Simulation summary

4H-SiC (space group P63mc), Ta on C's site, 4H polytype, quasi-cubic (k) C site, charge +1, Ta relaxed off the site, no free-carrier scattering, 1e20 defects/cm³, averaged over directions | HSE06 (partly with r²SCAN force constants) + T-matrix and Boltzmann transport (remark: the same calculation in r2SCAN missed its lab check on dopants that give free carriers; from a small supercell, whose images affect the defect strongly) | lattice thermal conductivity at 300 K (with only the defect's mass change): 139 W/(m K)
2H-aluminum nitride, ruthenium-on-aluminum substitution, charge state +1, free-carrier scattering neglected, defect concentration 1 × 10²⁰ cm⁻³, directionally averaged | PBEsol (partly with r²SCAN force constants) + T-matrix and Boltzmann transport (remark: the same calculation in r2SCAN missed its lab check on dopants that give free carriers; from a small supercell, whose images affect the defect strongly) | lattice thermal conductivity at 300 K (with only the defect's mass change): 140 W/(m K)
β-gallium(III) oxide, V_O, O_3c site (two Ga_tet neighbors), charge 0, 1E20 defects/cc, directional avg. | r²SCAN + T-matrix and Boltzmann transport (remark: this method missed its lab check; a lower structure may have been missed; this charge state may not be the stable one) | lattice thermal conductivity at 300 K (free paths limited by boundaries to 20 nm): 5.60 W/(m K) | lattice thermal conductivity at 300 K (free paths limited by boundaries to 100 nm): 9.01 W/(m K) | lattice thermal conductivity at 300 K (free paths limited by boundaries to 1000 nm): 13.7 W/(m K)
carbon (space group Fd-3m), copper on a lattice site, charge state 0, 3 unpaired spins | r²SCAN + T-matrix and Boltzmann transport (remark: this method missed its lab check; leaves out scattering by the defect's spin or reorientation; rough, as it's largely extrapolated to long waves) | lattice thermal conductivity at 300 K (1e21 defects/cm³): 170 W/(m K)